{"compound": "trigonal PbMgSSe", "space_group": "P3m1, trigonal", "system": "pressurized to 2 GPa", "method": "PET-OMAD-S (machine-learned potential)", "volume [Å³ per atom]": 28.5}
{"compound": "WMoS₄", "system": "ultrathin sheet, in-plane uniaxial ε = +1%, ⊥ shortest lattice translation", "method": "vdW-DF", "energy relative to the unstrained cell [meV/atom]": 1.122, "uniaxial stress, positive in tension [N/m]": 1.165}
{"compound": "orthorhombic Nb₂Te₅", "space_group": "Cmmm, orthorhombic", "method": "GGA-PBEsol", "volume [Å³ per atom]": 34.1}
{"compound": "cubic Pt₂WGa", "space_group": "Fm3̄m, cubic", "method": "MS2", "density of states within about 0.2 eV of the Fermi level [states/eV per atom]": 0.755, "mean Fermi velocity [10⁵ m/s]": 4.672}
{"compound": "tetragonal SRO", "space_group": "I4/mcm, tetragonal", "system": "under uniaxial strain of +2.4% in the [100] direction", "method": "GGA-PBEsol", "net moment [μB per atom]": 0.31, "experimental value": "unstrained SrRuO3 (perovskite): saturation moment per atom 0.32 μB (approximate, ground state)"}
{"compound": "monoclinic SrMn₂O₄", "space_group": "C2/c, monoclinic", "system": "under uniaxial strain of +1.5% in the [100] direction", "method": "GGA-PBE", "largest spin moment on one atom [μB]": 2.957, "energy relative to the unstrained cell [meV/atom]": 0.508, "uniaxial stress, positive in tension [GPa]": 0.851}
{"compound": "rhombohedral Ge₂ZrSnO₆", "space_group": "R3m, rhombohedral", "system": "biaxially strained by -1% in the (101̄0) plane", "method": "LDA", "calculated band gap [eV]": 2.28}
{"compound": "rhombohedral copper antimony ditelluride", "space_group": "R3m, rhombohedral", "system": "pressurized to 2 GPa", "method": "GGA-PBE", "density of states within about 0.2 eV of the Fermi level [states/eV per atom]": 0.415, "mean Fermi velocity [10⁵ m/s]": 4.134}